Calculated properties

Crystal & Space group & System & Functional & Strain perpendicular to the (0001) plane [%] \\
\hline
PbSbAsO6 & P312 & +2% biaxial strain in the (0001) plane & DFT (PBE) & -1.849 \\
Hf3S8V & P-3m1 & +2% (0001) biaxial strain & rVV10 & -1.298 \\
CuPt-ordered InGaAs2 & R3m & -1% biaxial strain in the (0001) plane & DFT (PBE) & 0.501 \\
Ge3N4 & P31c & -0.5% biaxial strain in the (0001) plane & DFT (LDA) & 0.346 \\
ordered InAl0.5Ga0.5O3 & R3 & +1.6% (0001) biaxial strain & DFT (PBEsol) & -1.362 \\
AlCInO & P3m1 & -1.2% (0001) biaxial strain & DFT (PBEsol) & 0.948 \\
CuInTe2 & R3m & +0.8% (0001) biaxial strain & DFT (PBEsol) & -0.514 \\
ordered W0.5Mo0.5B2 & P-3m1 & +1.2% (0001) biaxial strain & DFT (PBEsol) & -0.565 \\